Computed values

cubic TiSc₃O₆ [#206] by r2SCAN -> shear modulus 80 GPa, Young's modulus of elasticity 211 GPa